DFT results

compound	symmetry	case	functional	remark	distance from the Ir atom to its nearest neighbour, O (charge -2) [Å]	displacement of the Ir atom from the lattice site (charge -2) [Å]
Al2MgO4 spinel	Fd-3m	Ir_Al center	DD-RSH-CAM	this charge state isn't settled	2.08	0.03